Compound & Symmetry & System & Theory & Remark & Result & measured \\
\hline
ordered CaZr0.5Ti0.5O3 & I4/m, No. 87 & - & HSE06 & - & calculated smallest direct gap 4.517 eV & - \\
CuPbF6 (copper lead fluoride) & P-1, No. 2 & - & HSEsol & - & calculated band gap 1.71 eV & - \\
Ag2MgSiS4 & Pmn2_1, No. 31 & - & PET-OMat-S (machine-learned potential) & - & bulk modulus 55 GPa & - \\
HfGeTiO6 & P3m1, No. 156 & - & MACE-MPA-0 (machine-learned potential) & - & volume 9.8 Å³ per atom & - \\
ordered AgNaCl1.5Br0.5 & Pmm2, No. 25 & +2.4% biaxial strain in the (001) plane & PBE & - & calculated smallest direct gap 2.208 eV & - \\
Pb2Si3C3Sn2 & R3m, No. 160 & at 12 GPa & LDA & - & density of states within about 0.2 eV of the Fermi level 0.279 states/eV per atom & - \\
RhCoPt2 intermetallic & C2/m, No. 12 & +2% uniaxial strain along [001], other dimensions held & SevenNet-l3i5 (machine-learned potential) & - & energy relative to the unstrained cell 6.737 meV/atom; uniaxial stress, positive in tension 7.210 GPa & - \\
Cu2GaAlTe4 & I-4 & -1.2% uniaxial strain along [100] & PBE & - & volume 28.1 Å³ per atom & - \\
Nb4Te3 & R-3m & - & PBEsol & - & formation energy 0.06 eV per atom & - \\
ordered GaSb0.75P0.25 & P-43m, No. 215 & - & PBE & doubtful & density of states within about 0.2 eV of the Fermi level 0.014 states/eV per atom & - \\
Mo3Ti3C4Si2 & P3m1, No. 156 & on the lattice of Ti3Ta3C4Si2 & LDA & - & density of states within about 0.4 eV of the Fermi level 0.532 states/eV per atom & - \\
MoSeTe & P-3m1 & - & HSE06@PBE & - & calculated band gap 0.80 eV & - \\
Mg4CuGaO6 & P2/m & - & PBE & doubtful & hole mass (harmonic mean over directions) 2.733 m_e & - \\
ordered In0.375Ga0.625N & Pm, No. 6 & +1% biaxial strain in the (001) plane & PW91 & - & calculated band gap 0.58 eV & - \\
Al2Ga2GeO8 & C2/m, No. 12 & - & r²SCAN+rVV10 & - & hole mass (harmonic mean over directions) 2.911 m_e & - \\
AlGa5N5P & P3m1, No. 156 & at 8 GPa & PBEsol & - & change in volume -4.483 % & - \\
ordered PbHf0.5Zr0.5O3 & P4mm, No. 99 & - & PBE & - & hole mass (harmonic mean over directions) 0.599 m_e & - \\
CuInW2O8 (copper indium tungsten oxide) & P2, No. 3 & - & PBEsol & doubtful & electron effective mass 2.06 electron masses & - \\
beta-tin(II) sulfide & Cmcm, No. 63 & -1.6% uniaxial strain along [001] & rev-vdW-DF2 & - & energy relative to the unstrained cell 1.314 meV/atom; uniaxial stress, positive in tension -1.058 GPa & - \\
Li4BaMgSi2 (lithium barium magnesium silicide) & Pmm2, No. 25 & -1.2% biaxial strain in the (100) plane & PBEsol & - & lattice constant a 4.502 Å; lattice constant b 6.180 Å; lattice constant c 5.771 Å; density 2.539 g/cm³; mean distance to the nearest neighbour 2.691 Å; shortest distance from Mg to its first shell of neighbours 2.881 Å & - \\
MgBi2TiO6 (magnesium bismuth titanium oxide) & R-3, No. 148 & - & MACE-MPA-0 (machine-learned potential) & - & formation energy -2.21 eV per atom & - \\
MnFe2 & Fmmm & +1.5% shear strain between [001] and [100] & PBE & - & magnetic moment 1.72 μB per atom & - \\
high quartz (silicon dioxide) & - & +2.4% biaxial strain in the (0001) plane, other dimensions held & PBE & - & static dielectric constant 4.5 & unstrained SiO2 (amorphous, fused quartz): static permittivity = 3.78 (at 1 kHz) \\
LiBiOS & P4/nmm, No. 129 & - & r²SCAN & doubtful: it includes the strain energy of another functional's geometry & formation energy -1.23 eV per atom & - \\